Computed values

Crystal & System & Method & Remark & Surface stress along the cell's 5.09 Å edge (positive if tensile) [N/m] & Surface stress perpendicular to the cell's 5.09 Å edge (positive if tensile) [N/m] & Magnitude of the shear surface stress along the cell's 5.09 Å edge [N/m] \\
\hline
M-phase (P21/c) HfO2 (001) film with 6 layers of metal ions and vacuum on both sides & with 1 × (O replaced by NH) on each face per 26 Å² cell & r2SCAN+rVV10 & not checked against measurements & 2.25 & 4.11 & 5.32 \\